Calculated properties

Compound  Symmetry  Case  Method  Remark  Result
WRhCoCu  F-43m, cubic  -  r2SCAN-L  -  mean density of states in a window of roughly ±0.2 eV centred on EF 0.610 states/eV per atom; average Fermi velocity 2.363 10⁵ m/s; spin polarization near the Fermi level 78.05 %; largest local magnetic moment (spin contribution) 1.070 μ_B
MnPt₄Zn  P4/mmm, tetragonal  -  PBEsol  not the ground state  mean density of states in a window of roughly ±0.2 eV centred on EF 0.760 states/eV per atom; spin polarization near the Fermi level 37.73 %; GH 74.45 GPa; Young's modulus (Voigt–Reuss–Hill average) 200.6 GPa; stiffness matrix element C11 373.1 GPa; stiffness matrix element C12 117.2 GPa
Rh₅Pt  P-62m, hexagonal  -  PBEsol  -  mean density of states in a window of roughly ±0.2 eV centred on EF 1.742 states/eV per atom; GH 109.5 GPa; Young's modulus (Voigt–Reuss–Hill average) 292.0 GPa; stiffness matrix element C11 479.4 GPa; stiffness matrix element C12 182.2 GPa; stiffness matrix element C13 214.1 GPa
hexagonal C40 TiSi₂  -  -  HSE06  -  mean density of states in a window of roughly ±0.2 eV centred on EF 0.306 states/eV per atom
Mn₄Fe₂GeSi  P-4m2, tetragonal  (001)-plane biaxial strain: -2.4%  PBEsol  doubtful  mean density of states in a window of roughly ±0.2 eV centred on EF 0.439 states/eV per atom; spin polarization near the Fermi level 59.98 %; largest local magnetic moment (spin contribution) 2.319 μ_B; E(ε) − E(0) 14.27 meV atom⁻¹; average of the two in-plane principal stresses (tension taken as positive) -8.551 GPa
IrSb2  Fm-3m  -  PBEsol  -  mean density of states in a window of roughly ±0.2 eV centred on EF 0.470 states/eV per atom; average Fermi velocity 7.183 10⁵ m/s
Cu6SbSn  P-6m2  -  LDA  -  mean density of states in a window of roughly ±0.2 eV centred on EF 0.243 states/eV per atom
NpCuAsO  P4/nmm, tetragonal  -  PBEsol  -  mean density of states in a window of roughly ±0.2 eV centred on EF 1.484 states/eV per atom; spin polarization near the Fermi level 93.19 %; largest local magnetic moment (spin contribution) 2.762 μ_B
VRuCoGa  P4mm, tetragonal  -  r²SCAN  -  mean density of states in a window of roughly ±0.2 eV centred on EF 0.569 states/eV per atom; average Fermi velocity 1.960 10⁵ m/s; spin polarization near the Fermi level 83.38 %; GH 102.2 GPa; Young's modulus (Voigt–Reuss–Hill average) 264.3 GPa; stiffness matrix element C11 346.3 GPa
Co₂S  Cmcm, orthorhombic  -  vdW-DF2  -  mean density of states in a window of roughly ±0.2 eV centred on EF 1.203 states/eV per atom
Nb2AlC MAX phase  P63/mmc  +3.6% shear strain between [1-100] and [11-20]  r²SCAN  -  mean density of states in a window of roughly ±0.2 eV centred on EF 0.368 states/eV per atom; E(ε) − E(0) 6.488 meV atom⁻¹; shear stress 3.736 GPa
SrCu₂O₃  Cmmm, orthorhombic  +3% [001] uniaxial strain  PBEsol  -  mean density of states in a window of roughly ±0.2 eV centred on EF 0.311 states/eV per atom; E(ε) − E(0) 3.017 meV atom⁻¹; uniaxial normal stress (compression negative) 2.776 GPa